DFT results

Within r2SCAN+U+rVV10, Br6 Cs2 Mn1 Sr1 (space group P-3m1, trigonal) is found to have a n(Cs 5p) per atom summed over filled states of 6.0, a centroid of the occupied Cs 5p PDOS (E<sub>VBM</sub> = 0) of -7.20 eV, a n(Mn 3d) per atom summed over filled states of 5.2, a centroid of the occupied Mn 3d PDOS (E<sub>VBM</sub> = 0) of -3.17 eV, a n(Br 4p) per atom summed over filled states of 5.7 and a centroid of the occupied Br 4p PDOS (E<sub>VBM</sub> = 0) of -1.66 eV.
La2ThTaO6Cl3 (space group Pm) was studied in DFT-r2SCAN, where its n(Cl 3p) per atom summed over filled states equals 5.4 and its centroid of the occupied Cl 3p PDOS (E<sub>VBM</sub> = 0) equals -1.69 eV.
FeAmO3 (space group Pnma) was studied in r2SCAN+U, where its n(O 2p) per atom summed over filled states equals 5.0 and its centroid of the occupied O 2p PDOS (E<sub>VBM</sub> = 0) equals -4.08 eV.
KAg2RhCl6 (space group R-3) was studied in r2SCAN+rVV10, where its n(Cl 3p) per atom summed over filled states equals 5.5 and its centroid of the occupied Cl 3p PDOS (E<sub>VBM</sub> = 0) equals -2.97 eV.